First-principles data

## 4H-SiC (P6₃mc, hexagonal), Si self-interstitial (Siᵢ), spin state with total moment 1 μB for defect charge +3 and 0 μB for defect charge +2
DD-r2SCAN results
remark: one charge is never the lowest (negative U)
charge-state transition level (3+/2+) referenced to the VBM: 1.05 eV
charge-state transition level (3+/2+) under the CBM: 2.45 eV

## B adsorbed on free-standing single-layer 2H-MoS₂
dielectric-dependent range-separated hybrid r2SCAN results
remark: the same atoms are lower as another defect; such values missed their lab check
charge-state transition level (+/0) referenced to the VBM: 1.39 eV
charge-state transition level (+/0) under the CBM: 1.37 eV
charge-state transition energy E(+1/0) on the absolute vacuum scale: -5.27 eV
charge-state transition level (0/-) referenced to the VBM: 2.38 eV
charge-state transition level (0/-) under the CBM: 0.37 eV
charge-state transition energy E(0/-1) on the absolute vacuum scale: -4.28 eV

## HfO₂ (P4₂/nmc, tetragonal), N substitutional on O (N_O)
G0W0@r2SCAN + r2SCAN relaxation energies results
remark: a charge may not be stable; the host's gap may be too narrow; not converged with the cell's size; not checked against measurements
charge-state transition level (4+/3+) referenced to the VBM: 1.81 eV
charge-state transition level (2+/+) referenced to the VBM: 2.03 eV

## 2H-WSe₂ (P6₃/mmc, hexagonal), Au substitutional on W (Au_W)
HSE06 results
remark: spin-orbit coupling matters here, and is left out; less sure for a partly filled d or f shell; a charge may not be stable
charge-state transition level (-/2-) referenced to the VBM: 1.32 eV
charge-state transition level (-/2-) under the CBM: 0.19 eV

## GaP, Ru interstitial (Ruᵢ)
DD-RSH-CAM results
remark: a lower state may be missing; less sure for a partly filled d or f shell; a charge may not be stable; this method missed its lab check
charge-state transition level (0/2-) referenced to the VBM: 2.14 eV
charge-state transition level (0/2-) under the CBM: 0.17 eV

## Si, Re interstitial (Reᵢ), lowest-energy structure taken separately for each charge
DD-r2SCAN results
charge-state transition level (+/0) referenced to the VBM: 0.70 eV
d(E_T − E_V)/dp, +1/0 level: -11 meV/GPa
linear pressure coefficient of E_CBM − ε(+1/0): -6 meV/GPa
observed: Si (Fd-3m): defect level below the conduction band 0.35 eV (for Re, donor, interstitial, DLTS)

## diamond (C), F interstitial (Fᵢ)
DD-RSH-CAM results
remark: a lower state may be missing; not converged with the cell's size; this method missed its lab check
charge-state transition level (0/-) referenced to the VBM: 5.17 eV
charge-state transition level (0/-) under the CBM: 0.39 eV

## ordered Sc₀.₁₂₅Al₀.₈₇₅N (Cm, monoclinic), B interstitial (Bᵢ), atomically ordered alloy
G0W0@r2SCAN + r2SCAN relaxation energies results
remark: a lower state may be missing; a charge may not be stable; an unsure finite-size correction; the host's gap may be too narrow; not converged with the cell's size; not checked against measurements
charge-state transition level (2-/3-) referenced to the VBM: 5.36 eV

## 2H-WS₂ (P6₃/mmc, hexagonal), Ru substitutional on W (Ru_W)
r2SCAN+rVV10 with HSE06 band edges results
remark: less sure for a partly filled d or f shell; a lower state may be missing
charge-state transition level (0/-) referenced to the VBM: 1.34 eV
charge-state transition level (0/-) under the CBM: 0.24 eV

## rhombohedral YOF (R-3m), B on F's site
HSE06 results
remark: a charge may not be stable; the host's gap may be too narrow
charge-state transition level (2+/+) referenced to the VBM: 4.57 eV
charge-state transition level (2+/+) under the CBM: 2.06 eV
charge-state transition level (+/0) referenced to the VBM: 4.81 eV
charge-state transition level (+/0) under the CBM: 1.82 eV

## CuAu-ordered Ga₀.₅Al₀.₅As (P4̄m2, tetragonal), Cr substitutional on Al (Cr_Al), atomically ordered alloy
r2SCAN with HSE06 band edges results
remark: less sure for a partly filled d or f shell; this method missed its lab check
charge-state transition level (+/0) referenced to the VBM: 0.48 eV
charge-state transition level (+/0) under the CBM: 1.37 eV
charge-state transition level (0/-) referenced to the VBM: 1.05 eV
charge-state transition level (0/-) under the CBM: 0.80 eV

## W adatom on free-standing monolayer h-BN
r2SCAN+rVV10+SOC results
remark: such values missed their lab check
charge-state transition level (+/0) referenced to the VBM: 1.20 eV
charge-state transition energy E(+1/0) on the absolute vacuum scale: -4.84 eV
charge-state transition level (0/-) referenced to the VBM: 4.53 eV
charge-state transition energy E(0/-1) on the absolute vacuum scale: -1.51 eV

## hafnon (HfSiO₄), Bi substitutional on Hf (Bi_Hf)
HSE06 results
remark: spin-orbit coupling matters here, and is left out; a charge may not be stable; the host's gap may be too narrow; this method missed its lab check
charge-state transition level (+/0) referenced to the VBM: 1.88 eV
charge-state transition level (+/0) under the CBM: 5.33 eV
charge-state transition level (0/-) referenced to the VBM: 2.07 eV
charge-state transition level (0/-) under the CBM: 5.15 eV

## α-quartz SiO₂ (P3₂21, trigonal), Be substitutional on Si (Be_Si), spin state with total moment 0 μB for defect charge 0 and 1 μB for defect charge -1
r2SCAN results
remark: the spin is unsure; this method missed its lab check
charge-state transition level (0/-) referenced to the VBM: 0.99 eV
charge-state transition level (0/-) under the CBM: 5.62 eV

## HfZrO4 (P-1), Mg on Zr's site, an ordered alloy
HSE06 results
remark: the host's gap may be too narrow
charge-state transition level (+/0) referenced to the VBM: 0.93 eV
charge-state transition level (+/0) under the CBM: 4.52 eV
charge-state transition level (0/2-) referenced to the VBM: 1.37 eV
charge-state transition level (0/2-) under the CBM: 4.08 eV

## YAG (Al₅Y₃O₁₂) (Ia3̄d, cubic), Na substitutional on Y (Na_Y)
DD-RSH-CAM results
remark: the host's gap may be too wide
charge-state transition level (2+/0) referenced to the VBM: 1.74 eV
charge-state transition level (2+/0) under the CBM: 6.35 eV
charge-state transition level (0/-) referenced to the VBM: 2.51 eV
charge-state transition level (0/-) under the CBM: 5.58 eV
charge-state transition level (-/2-) referenced to the VBM: 2.78 eV
charge-state transition level (-/2-) under the CBM: 5.30 eV

## N on O's site in amorphous In-Ga-Zn oxide (In:Ga:Zn = 1:2:1), at an O site originally bonded to Ga at 1.82 Å, Ga at 1.87 Å, In at 2.08 Å
HSE06 results
remark: a learned potential made the glass; not checked against measurements, and a related check on crystals missed; one site in one model
charge-state transition level (+/-) referenced to the VBM: 1.62 eV

## cubic Y2O3 (Ia-3), B on Y's site, on the 8a site with 6 O neighbours at a mean 2.28 Å
r2SCAN with HSE06 band edges + a polaron self-interaction correction results
remark: the host's gap may be too narrow; the carriers probably lie mostly on the host's atoms
charge-state transition level (+/0) referenced to the VBM: 1.37 eV
charge-state transition level (+/0) under the CBM: 4.28 eV

## InAs, Sr substitutional on In (Sr_In)
HSE06 results
remark: spin-orbit coupling matters here, and is left out; this method missed its lab check
charge-state transition level (0/-) referenced to the VBM: 0.24 eV
charge-state transition level (0/-) under the CBM: 0.19 eV

## ZrO2 (Pca21), interstitial Ag
HSE06 results
remark: a lower state may be missing; the carriers may be the host's own; less sure for a partly filled d or f shell; the host's gap may be too narrow; this method missed its lab check
charge-state transition level (3+/2+) referenced to the VBM: 0.87 eV
charge-state transition level (3+/2+) under the CBM: 4.66 eV
charge-state transition level (2+/+) referenced to the VBM: 1.34 eV
charge-state transition level (2+/+) under the CBM: 4.18 eV
charge-state transition level (+/-) referenced to the VBM: 4.36 eV
charge-state transition level (+/-) under the CBM: 1.17 eV

## ferroelectric TaLiO₃ (R3c, rhombohedral), S substitutional on O (S_O)
DD-RSH-CAM results
charge-state transition level (4+/2+) referenced to the VBM: 3.16 eV
charge-state transition level (4+/2+) under the CBM: 3.46 eV
charge-state transition level (2+/0) referenced to the VBM: 3.49 eV
charge-state transition level (2+/0) under the CBM: 3.13 eV

## 2H-MoSe₂, C substitutional on Se (C_Se)
HSE06 results
charge-state transition level (0/-) referenced to the VBM: 0.82 eV
charge-state transition level (0/-) under the CBM: 0.59 eV

## single Au atom inserted into the a-Si:H network at 10 at.% H, mean over the most stable site of each cell
r2SCAN results
remark: not checked against measurements; a learned potential made the glass
charge-state transition level (+/-) referenced to the VBM: 0.47 eV

## substitutional defect Ti_Mo in an unsupported 2H-MoTe₂ sheet one monolayer thick
HSE06 results
remark: such values missed their lab check
charge-state transition level (0/-) referenced to the VBM: 0.66 eV
charge-state transition level (0/-) under the CBM: 0.91 eV
charge-state transition energy E(0/-1) on the absolute vacuum scale: -4.56 eV
charge-state transition level (-/2-) referenced to the VBM: 1.33 eV
charge-state transition level (-/2-) under the CBM: 0.24 eV
charge-state transition energy E(-1/-2) on the absolute vacuum scale: -3.89 eV

## alpha-Al₂O₃, N substitutional on O (N_O), lowest-energy structure taken separately for each charge
r2SCAN results
remark: the spin is unsure; not checked against measurements
charge-state transition level (+/0) referenced to the VBM: 0.32 eV
d(E_T − E_V)/dp, +1/0 level: -10 meV/GPa
linear pressure coefficient of E_CBM − ε(+1/0): 59 meV/GPa

## an extra Rh atom in fluorosilicate glass (SiOF) with 7% F, mean over cells' lowest sites
r2SCAN results
remark: not checked against measurements; the glass is a bond-switching model; inside a band
charge-state transition level (3+/2+) referenced to the VBM: -1.64 eV

## cubic TiSrO₃, B substitutional on Sr (B_Sr)
HSE06 + a hydrogenic model with r2SCAN's band mass results
remark: the host's gap is unsure; this method missed its lab check
charge-state transition level (+/0) referenced to the VBM: 3.33 eV
charge-state transition level (+/0) under the CBM: 0.00 eV

## Cu_In in free-standing monolayer InSe
dielectric-dependent range-separated hybrid r2SCAN results
remark: the defect holds the carrier little better than the perfect sheet does; such values missed their lab check
charge-state transition level (2+/+) referenced to the VBM: 0.04 eV
charge-state transition level (2+/+) under the CBM: 3.14 eV
charge-state transition energy E(+2/+1) on the absolute vacuum scale: -6.90 eV

## GaN, N vacancy neighboring a Li substitutional on Ga (V_N–Li_Ga), spin state with total moment 0 μB for defect charge +1 and 1 μB for defect charge 0
HISS results
remark: one charge is never the lowest (negative U); this method missed its lab check
charge-state transition level (+/0) referenced to the VBM: 1.85 eV
charge-state transition level (+/0) under the CBM: 2.21 eV

## rutile GeO2 (P42/mnm), Cl on O's site
r2SCAN with HSE06 band edges + a hydrogenic model with r2SCAN's band mass results
remark: the host's gap may be too narrow; this method missed its lab check
charge-state transition level (+/0) referenced to the VBM: 3.73 eV
charge-state transition level (+/0) under the CBM: 0.02 eV

## ferroelectric NbLiO₃ (R3c, rhombohedral), Mg substitutional on Li (Mg_Li)
DD-RSH-CAM results
remark: this method missed its lab check
charge-state transition level (+/0) referenced to the VBM: 5.33 eV
charge-state transition level (+/0) under the CBM: 0.96 eV

## monoclinic Ga₂O₃, Cr substitutional on Ga (Cr_Ga), 4i Wyckoff site, 6 O neighbours, mean distance 2.00 Å
r2SCAN with HSE06 band edges results
remark: less sure for a partly filled d or f shell; the carriers may be the host's own; a charge may not be stable; the host's gap may be too narrow; this method missed its lab check
charge-state transition level (2+/+) referenced to the VBM: 0.59 eV
charge-state transition level (2+/+) under the CBM: 3.60 eV